DFT results

arsenic selenide (C2/m, monoclinic), (001) surface plane, As termination above Se, from the bulk band edges
functional: r2SCAN+rVV10
ionisation energy: 4.92 eV

NaMn(CN)3 (R-3), (11-20) surface, ending in N (out of CN2) over C, N, CN (out of CN2), C, Na2Mn2, C and CN2, from the bulk band edges
functional: r2SCAN
ionisation energy: 5.75 eV

K4HgAs2 (R-3m, rhombohedral), (10-11) surface plane, K termination above K and As, from the bulk band edges
functional: r2SCAN+rVV10
ionisation energy: 2.40 eV

ordered ZnSe0.75S0.25 (P-43m, cubic), (110) surface plane, Zn2Se2 termination above Zn2SeS, from the bulk band edges
functional: r2SCAN
ionisation energy: 6.06 eV

RbGd2CuS4 (Cmcm, orthorhombic), (130) surface plane, a half-occupied layer of Cu termination above Rb, from the bulk band edges
functional: r2SCAN
ionisation energy: 4.22 eV

Tb3Cu3Sb4 (I-43d, cubic), (100) surface plane, a half-occupied layer of Tb2Cu2 termination above 2 Sb, from the bulk band edges
functional: r2SCAN
remark: 4f levels left out
ionisation energy: 4.03 eV

zincblende magnesium selenide, (110) surface plane, MgSe termination above MgSe, from the bulk band edges
functional: HSE06
ionisation energy: 6.89 eV

β-aluminum titanate (Cmcm, orthorhombic), (010) surface plane, 2 O termination above 2 Al, from the bulk band edges
functional: r2SCAN
ionisation energy: 8.30 eV

β-strontium orthosilicate (P2_1/c, monoclinic), (010) surface plane, a half-occupied layer of Sr2O2 termination above Sr, from the bulk band edges
functional: r2SCAN
ionisation energy: 4.49 eV

WTeO6 (R-3, rhombohedral), (10-10) surface plane, 2 O termination above WTeO2, from the bulk band edges
functional: r2SCAN
ionisation energy: 9.41 eV

Ag2Cr2GeS6 (C2/m, monoclinic), (010) surface plane, a half-occupied layer of GeS2 termination above AgCr, from the bulk band edges
functional: r2SCAN
ionisation energy: 6.37 eV

lithium hexatitanate (C2/m, monoclinic), (20-1) surface plane, Li (out of LiO) termination above O, O (out of LiO) and Ti, from the bulk band edges
functional: r2SCAN
ionisation energy: 6.19 eV

In3AlN4 (Cm), (001) surface, ending in half a plane of In over In and N, from the bulk band edges
functional: r2SCAN
ionisation energy: 4.95 eV

rubidium auride (Pm-3m, cubic), (110) surface plane, RbAu termination above RbAu, from the bulk band edges
functional: HSE06
ionisation energy: 3.04 eV

triclinic CaSi2O5, (011) surface plane, Si termination above O, from the bulk band edges
functional: r2SCAN
ionisation energy: 6.93 eV

CeRu4P12 (Im-3), (100) surface, ending in 4 P over 4 Ru, from the bulk band edges
functional: HSE06
ionisation energy: 5.14 eV